Computed values

| crystal | symmetry | functional | average nearest-neighbor distance at the 12-coordinate Ru site [angstrom] |
|---|---|---|---|
| CoRuNi2 | C2/m | DFT-PBE | 2.553 |